Simulation summary

DyB2C2 [P4/mbm]; r2SCAN meta-GGA; Fermi-level DOS projected onto Dy 5d orbitals (per eV per Dy atom): 0.50; Fermi-level DOS projected onto B 2p orbitals (per eV per B atom): 0.094; Fermi-level DOS projected onto C 2p orbitals (per eV per C atom): 0.064
manganese carbide (Mn2C) [Pnnm]; r2SCAN meta-GGA; Fermi-level DOS projected onto Mn 3d orbitals (per eV per Mn atom): 0.55; Fermi-level DOS projected onto C 2p orbitals (per eV per C atom): 0.11
Nb-W-Al compound Nb6WAl [Amm2]; r2SCAN meta-GGA; Fermi-level DOS projected onto Nb 4d orbitals (per eV per Nb atom): 0.71; Fermi-level DOS projected onto W 5d orbitals (per eV per W atom): 0.57; Fermi-level DOS projected onto Al 3p orbitals (per eV per Al atom): 0.26
Sr-Ni-Cu compound SrNiCu3 [Cmcm]; r2SCAN meta-GGA; Fermi-level DOS projected onto Sr 4d orbitals (per eV per Sr atom): 0.42; Fermi-level DOS projected onto Ni 3d orbitals (per eV per Ni atom): 0.68; Fermi-level DOS projected onto Cu 3d orbitals (per eV per Cu atom): 0.10
Rh-Pt compound RhPt2 [Immm]; r2SCAN meta-GGA; Fermi-level DOS projected onto Rh 4d orbitals (per eV per Rh atom): 1.41; Fermi-level DOS projected onto Pt 5d orbitals (per eV per Pt atom): 0.87
MgIr2Si [P4/mmm]; r2SCAN meta-GGA; Fermi-level DOS projected onto Ir 5d orbitals (per eV per Ir atom): 0.44; Fermi-level DOS projected onto Si 3p orbitals (per eV per Si atom): 0.12
Cr-Ir compound CrIr5 [P-62m]; r2SCAN meta-GGA; Fermi-level DOS projected onto Cr 3d orbitals (per eV per Cr atom): 0.87; Fermi-level DOS projected onto Ir 5d orbitals (per eV per Ir atom): 0.79
gold indium gallium germanide (AuIn3Ga3Ge2) [P-62m]; r2SCAN meta-GGA; Fermi-level DOS projected onto Au 5d orbitals (per eV per Au atom): 0.080; Fermi-level DOS projected onto In 5s orbitals (per eV per In atom): 0.13; Fermi-level DOS projected onto In 5p orbitals (per eV per In atom): 0.18; Fermi-level DOS projected onto Ga 4s orbitals (per eV per Ga atom): 0.13; Fermi-level DOS projected onto Ga 4p orbitals (per eV per Ga atom): 0.22; Fermi-level DOS projected onto Ge 4s orbitals (per eV per Ge atom): 0.066
Hf5MnSn2 [I4/mcm]; r2SCAN meta-GGA; Fermi-level DOS projected onto Hf 5d orbitals (per eV per Hf atom): 0.69; Fermi-level DOS projected onto Mn 3d orbitals (per eV per Mn atom): 0.49; Fermi-level DOS projected onto Sn 5s orbitals (per eV per Sn atom): 0.012; Fermi-level DOS projected onto Sn 5p orbitals (per eV per Sn atom): 0.12
Ta-Ir-Au compound TaIrAu [Imm2]; r2SCAN meta-GGA; Fermi-level DOS projected onto Ta 5d orbitals (per eV per Ta atom): 0.71; Fermi-level DOS projected onto Ir 5d orbitals (per eV per Ir atom): 0.36; Fermi-level DOS projected onto Au 5d orbitals (per eV per Au atom): 0.069
Sc-Mn-Al compound Sc2MnAl3 [P6_3/mmc]; r2SCAN meta-GGA; Fermi-level DOS projected onto Sc 3d orbitals (per eV per Sc atom): 0.81; Fermi-level DOS projected onto Mn 3d orbitals (per eV per Mn atom): 0.72; Fermi-level DOS projected onto Al 3p orbitals (per eV per Al atom): 0.18
zirconium nickel silicide (Zr4NiSi4) [C2/m]; r2SCAN meta-GGA; Fermi-level DOS projected onto Zr 4d orbitals (per eV per Zr atom): 0.83; Fermi-level DOS projected onto Ni 3d orbitals (per eV per Ni atom): 0.84; Fermi-level DOS projected onto Si 3p orbitals (per eV per Si atom): 0.14
strontium cobalt germanide (Sr3Co2Ge7) [Cmmm]; r2SCAN meta-GGA; Fermi-level DOS projected onto Sr 4d orbitals (per eV per Sr atom): 0.27; Fermi-level DOS projected onto Co 3d orbitals (per eV per Co atom): 1.06; Fermi-level DOS projected onto Ge 4s orbitals (per eV per Ge atom): 0.064; Fermi-level DOS projected onto Ge 4p orbitals (per eV per Ge atom): 0.39
Sc-Ni-Ga compound Sc4Ni3Ga [R-3m]; r2SCAN meta-GGA; Fermi-level DOS projected onto Sc 3d orbitals (per eV per Sc atom): 0.49; Fermi-level DOS projected onto Ni 3d orbitals (per eV per Ni atom): 0.44; Fermi-level DOS projected onto Ga 4s orbitals (per eV per Ga atom): 0.020; Fermi-level DOS projected onto Ga 4p orbitals (per eV per Ga atom): 0.26
zirconium iron nickel silicide (ZrFeNiSi2) [I-4m2]; r2SCAN meta-GGA; Fermi-level DOS projected onto Zr 4d orbitals (per eV per Zr atom): 0.68; Fermi-level DOS projected onto Fe 3d orbitals (per eV per Fe atom): 0.73; Fermi-level DOS projected onto Ni 3d orbitals (per eV per Ni atom): 0.39; Fermi-level DOS projected onto Si 3p orbitals (per eV per Si atom): 0.14
FeGeAsO [P4/nmm]; r²SCAN+rVV10; Fermi-level DOS projected onto Fe 3d orbitals (per eV per Fe atom): 0.51; Fermi-level DOS projected onto Ge 4s orbitals (per eV per Ge atom): 0.10; Fermi-level DOS projected onto Ge 4p orbitals (per eV per Ge atom): 0.16; Fermi-level DOS projected onto As 4s orbitals (per eV per As atom): 0.022; Fermi-level DOS projected onto As 4p orbitals (per eV per As atom): 0.13; Fermi-level DOS projected onto O 2p orbitals (per eV per O atom): 0.036
2H-elemental silver; r2SCAN meta-GGA; Fermi-level DOS projected onto Ag 4d orbitals (per eV per Ag atom): 0.037
Ba-Sr-Pt compound Ba3SrPt3 [R-3]; r2SCAN meta-GGA; Fermi-level DOS projected onto Ba 5d orbitals (per eV per Ba atom): 0.49; Fermi-level DOS projected onto Sr 4d orbitals (per eV per Sr atom): 0.34; Fermi-level DOS projected onto Pt 5d orbitals (per eV per Pt atom): 0.085
yttrium bismuth telluride (Y3BiTe2) [Immm]; r²SCAN+rVV10; Fermi-level DOS projected onto Y 4d orbitals (per eV per Y atom): 0.79; Fermi-level DOS projected onto Bi 6s orbitals (per eV per Bi atom): 0.007; Fermi-level DOS projected onto Bi 6p orbitals (per eV per Bi atom): 0.11; Fermi-level DOS projected onto Te 5s orbitals (per eV per Te atom): 0.006; Fermi-level DOS projected onto Te 5p orbitals (per eV per Te atom): 0.070
Ho-Fe-Ga compound Ho4FeGa12 [Im-3m]; r2SCAN meta-GGA; Fermi-level DOS projected onto Ho 5d orbitals (per eV per Ho atom): 0.23; Fermi-level DOS projected onto Fe 3d orbitals (per eV per Fe atom): 0.83; Fermi-level DOS projected onto Ga 4s orbitals (per eV per Ga atom): 0.053; Fermi-level DOS projected onto Ga 4p orbitals (per eV per Ga atom): 0.14
La-Ir-Pt-Au compound La4IrPtAu2 [P2/m]; r2SCAN meta-GGA; Fermi-level DOS projected onto La 5d orbitals (per eV per La atom): 0.58; Fermi-level DOS projected onto La 4f orbitals (per eV per La atom): 0.078; Fermi-level DOS projected onto Ir 5d orbitals (per eV per Ir atom): 0.085; Fermi-level DOS projected onto Pt 5d orbitals (per eV per Pt atom): 0.056; Fermi-level DOS projected onto Au 5d orbitals (per eV per Au atom): 0.028
Dy-Ni-Ga compound Dy4NiGa12 [Im-3m]; r2SCAN meta-GGA; Fermi-level DOS projected onto Dy 5d orbitals (per eV per Dy atom): 0.20; Fermi-level DOS projected onto Ni 3d orbitals (per eV per Ni atom): 0.17; Fermi-level DOS projected onto Ga 4s orbitals (per eV per Ga atom): 0.049; Fermi-level DOS projected onto Ga 4p orbitals (per eV per Ga atom): 0.10
Ti-Ir-In compound Ti12IrIn3 [P4/mmm]; r2SCAN meta-GGA; Fermi-level DOS projected onto Ti 3d orbitals (per eV per Ti atom): 0.86; Fermi-level DOS projected onto Ir 5d orbitals (per eV per Ir atom): 0.25; Fermi-level DOS projected onto In 5s orbitals (per eV per In atom): 0.014; Fermi-level DOS projected onto In 5p orbitals (per eV per In atom): 0.17
ZrCoNi4 [F-43m]; r2SCAN meta-GGA; Fermi-level DOS projected onto Zr 4d orbitals (per eV per Zr atom): 0.39; Fermi-level DOS projected onto Co 3d orbitals (per eV per Co atom): 0.41; Fermi-level DOS projected onto Ni 3d orbitals (per eV per Ni atom): 0.62